Compound, Space group, System, Theory, Remark, Result
Cu, Fm-3m, "cleavage fracture on a (111) plane decorated with Bi_Cu substitutional defects, 18.09 Bi atoms/nm² (1 per primitive in-plane cell), charge-neutral supercell, cleaved between atomic layers 2.06 Å apart", r²SCAN, this method missed its lab check; the guests by themselves already part the crystal, "relaxed ΔW_sep per Bi atom (bulk-to-surface E_seg, negative if embrittling) -0.76 eV; relative change in relaxed work of separation with respect to the pure crystal -69.7 %"
AlN, P6_3mc, "cleavage fracture on a (10-10) plane decorated with Bi_N substitutional defects, wurtzite, 1.62 Bi atoms/nm² (1 per 4 primitive surface cells), charge-neutral supercell, cleaved across an interlayer spacing of 1.79 Å, both faces terminated by Al and N", r2SCAN+rVV10 on r2SCAN geometries, not checked against measurements; may depend on the slab's thickness, "relaxed ΔW_sep per Bi atom (bulk-to-surface E_seg, negative if embrittling) -7.86 eV; relative change in relaxed work of separation with respect to the pure crystal -38.9 %; relaxed cleavage energy (sum over both faces) 3.20 J/m²"